Computed values

Q: What does PET-OMat-S (machine-learned potential) give for Ag substituting for Cu (next to 4 Al, 4 Cu and 3 Ir) in Al₃Cu₄Ir₃ (space group P1̄, triclinic) (1 in 12)?
A: The energy of substitution is 0.41 eV.

Q: What does r2SCAN meta-GGA give for Cd substituting for Sn in Sn₃Y₂La₃ (space group P6₃/mcm, hexagonal) (1 in 12)?
A: The energy of substitution is 1.76 eV.

Q: What does DFT-LDA give for Bi substituting for Pb (site 4 of 4) in Pb₄MgS₂Se₃ (space group Cm, monoclinic) (1 in 12) (remark: doubtful: it includes the strain energy of another functional's geometry)?
A: The energy of substitution is 0.98 eV.

Q: What does r2SCAN meta-GGA give for Br substituting for Se (site 2 of 3) in Sn₃HfS₅Se₃ (space group Cm, monoclinic) (1 in 6)?
A: The energy of substitution is -0.40 eV.

Q: What does DFT-LDA give for P substituting for Si (site 4 of 10) in SnGe2Si5 (space group P3m1) (1 in 30) (remark: doubtful: it includes the strain energy of another functional's geometry)?
A: The energy of substitution is 0.25 eV.

Q: What does r2SCAN+D3(BJ)-ATM give for Cu substituting for Hg in CsLiHgSe2 (space group Cmme) (1 in 6)?
A: The energy of substitution is 1.14 eV.

Q: What does DFT (PBEsol) give for Si substituting for As (4-fold site) in Rh₄MgCa₂As₃ (space group P4̄m2, tetragonal) (1 in 12)?
A: The energy of substitution is -0.21 eV.

Task: estimate the TPSS result for Be substituting for Mg in Bi₂Mg₂NaRb (space group P4mm, tetragonal) (1 in 8) (remark: doubtful: it includes the strain energy of another functional's geometry).
Answer: energy of substitution 1.69 eV